According to r2SCAN, zinc at an interstitial site in bromellite (BeO) has a distance between Zn and its nearest neighbor O in the 0 charge state of 1.89 Å, a distance between Zn and its nearest neighbor O in the -2 charge state of 1.89 Å, a distance between Zn and its nearest neighbor O in the -3 charge state of 1.93 Å and a distance between Zn and its nearest neighbor O in the -4 charge state of 1.95 Å.

According to HSE06, zinc at an interstitial site in rutile (TiO₂) has a distance between Zn and its nearest neighbor O in the +2 charge state of 1.87 Å and a distance between Zn and its nearest neighbor O in the +1 charge state of 1.87 Å.